## β-gallium oxide in C2/m, Al-vacancy pair (Al_Ga–v_O), on the Ga site with 6 O neighbours at a mean 2.00 Å and the O site with 4 Ga neighbours at a mean 2.01 Å, net spin 0 μB at charge +2 and 1 μB at charge +1, in a metastable form at charge +1
HISS results
remark: one charge is never the lowest (negative U); it has rearranged away from the named sites; the pair isn't bound at some charges
configuration-coordinate difference ΔQ between the q = +2 and q = +1 equilibrium geometries: 3.07 amu^½ Å
largest atomic displacement between the +2 and +1 charge states: 0.19 Å

## α-cristobalite SiO2(101) with 4.9 single silanols per nm², C atom (in C4H10AlO3; bonded to 2 H, C and Al) of the adsorbed product of the step O-AlEt2* + O3 → O-AlEt(OOOEt)* (earlier: AlEt3 monomer binds at O-H and loses Et as C2H6), coverage 0.61 per nm²
r²SCAN+rVV10 results
remark: the product may have lower forms
C–H bond length: 1.10 Å
bond length d(C-C): 1.54 Å
C–Al bond length: 1.94 Å
z coordinate relative to the highest non-hydrogen atom of the slab without adsorbate: 2.3 Å

## initially bare cubic TaN(100), then modified (added Cl: 10.4 per nm²), recoil ejection of Cl from the surface, kick along the outward normal to the Cl atom, which has 1 Cl-Ta bond to the surface and is outermost, 0.77 nm² cell at 0 K
DFT (r2SCAN) results
length of the Cl-Ta bond anchoring it to the surface prior to recoil: 2.30 Å
initial Bader charge of the Cl recoil atom: -0.54 e
average Bader charge on the bonded Ta neighbours prior to recoil: 2.13 e

## rutile TiO₂ codoped with 1 Zn_Ti and 2 Sb_Ti per 16 f.u., lowest arrangement found, stress-free, space group P1
r²SCAN+rVV10 results
remark: not checked against measurements; the rutile cell can't hold a distortion that may lower it; its symmetry isn't settled
maximum displacement of oxygen atoms from their ideal sites: 0.10 Å

## amorphous Ga-Zn-O with Ga:Zn = 1:5, Zn atom (neighbours O at 1.92, 2.00 and 2.09 Å; H at 1.67 Å; nearest metal Zn at 2.87 Å; 1.67 Å from the defect) at an O vacancy holding two H (charge +2; as one H on metal and a hydroxyl; the missing O was bonded to 4 Zn; nearest metals Zn at 1.9 Å, Zn at 1.9 Å, Zn at 2.3 Å, Zn at 2.9 Å and Zn at 3.1 Å)
r²SCAN ΔSCF results
remark: not checked against measurements; a learned potential made the glass; without the cell's charged background, about 0.2 eV higher per unit of positive charge
EB(Zn 2p) − ⟨EB(Zn 2p, defect-free film)⟩: 0.97 eV

## cubic tungsten in Im-3m, (523)-oriented surface, unreconstructed, vicinal to (211)
LDA on rescaled PBEsol geometries results
remark: not checked against measurements
electron work function: 4.65 eV
measured: W (bcc, Im-3m): work function 4.55 eV (apparent work function, thermionic emission)

## A-type lanthanum oxide, N-vacancy pair (N_O–v_O), charge 0, spin 1/2, on the O site with 6 La at a mean 2.73 Å and the O site with 4 La at a mean 2.39 Å, about Cs symmetry, nucleus: La with 1 N at 2.33 Å and 5 O at 2.33 to 2.84 Å, 4.09 Å from the atom with the most spin, mean of 2 alike
r²SCAN on HSE06 geometries results
net spin within the atom's Voronoi cell: 0.114 electrons

## tetragonal P42/nmc ZrO₂ with Mg and W substituting 6.25% and 6.25% of the cations, respectively, stress-free, one quasi-random Zr28Mg2W2O64 cell
DFT (LDA) results
remark: the same calculation in r2SCAN+rVV10 missed its lab check; the tetragonal cell is distorted, and is tetragonal only on average
εr^S (static, mean): 41.6
smallest principal value of εr^S (static): 21.6
intermediate principal static κ at fixed strain: 49.1
largest principal static dielectric constant at fixed strain: 54.0

## amorphous mixed oxide of indium, gallium and zinc in the atomic proportions 10:1:1, O atom (bonded to 4 In at 2.19 to 2.32 Å), defect-free, quenched sample 5
LAK on r²SCAN geometries results
remark: such values missed their lab check; a learned potential made the glass
¹⁷O C_Q: 2.71 MHz

## As vacancy near the interface of pseudomorphic In₀.₅Ga₀.₅P on GaAs(001), 2.1 Å into the GaAs from interface 1, at a site bonded to 4 Ga
TASK results
remark: one site in one model; a metastable level in HSE06; the defect moves or rebonds away from this site; includes a wider rearrangement of the stack; not converged with the cell's size; the same calculation in HSE06 missed its lab check
Fermi level position above the GaAs VBM where the stable charge state changes between -2 and -3: 0.55 eV

## hexagonal niobium diboride in P6/mmm, Y diffusing by the vacancy mechanism, on Nb's site, paired with a vacancy of Nb
DFT (r2SCAN) results
remark: this method missed its lab check; the ideal crystal is unstable in this method
extrinsic diffusion activation energy (fixed vacancy concentration): 5.95 eV

## SiH₄* → SiH₃* + H* on Mo(321) already carrying 5.4 × 10¹⁴ Si adatoms/cm², 1.11 nm² cell
harmonic transition-state theory on RPBE//rev-vdW-DF2 results
base-10 logarithm of the reactive sticking coefficient at 300 °C: 0.0